Formula	System	Functional	Remark	Change in adsorption energy relative to the clean surface (positive = weaker binding) [eV]
Si3H8 adsorbed on Co/Si-terminated CoSi(100) precovered with 4.3 PF3 per nm²	1.17 nm² cell	RPBE//rev-vdW-DF2	the same calculation in rev-vdW-DF2 missed its lab check on clean surfaces; an adsorbate has partly split; an adsorbed state may be short-lived; it may split as it lands	2.17
Rh(acac)3 adsorbed on Rh(211) precovered with 11.2 B per nm²	1.78 nm² cell, acac: acetylacetonate	optB88-vdW//rev-vdW-DF2	the same calculation in rev-vdW-DF2 missed its lab check on clean surfaces; the surface itself rearranges; the clean surface was searched harder than the layer	0.26
CH2 adsorbed on Mo(110) precovered with 1.7 C6H6 per nm²	1.75 nm² cell	optB88-vdW//rev-vdW-DF2	the same calculation in rev-vdW-DF2 missed its lab check on clean surfaces; the clean surface's cell may differ in width	-0.04
TaI<sub>5</sub> on Al-terminated Al<sub>3</sub>Ta(110) with a preadsorbed C<sub>2</sub>H<sub>5</sub> density of 5.0 × 10¹⁴ cm⁻²	supercell area of 1.4 nm²	RPBE//rev-vdW-DF2	the same calculation in rev-vdW-DF2 missed its lab check on clean surfaces; an adsorbed state may be short-lived; it binds differently on the clean surface	1.56